Computed values

## cubic BaSrTaNbO₆ [F4̄3m]
WC results
remark: doubtful: it includes the strain energy of another functional's geometry
ΔE_mix vs. Fm3̄m Ba₂TaNbO₆ and Fm3̄m Sr₂TaNbO₆: 2.966 meV/atom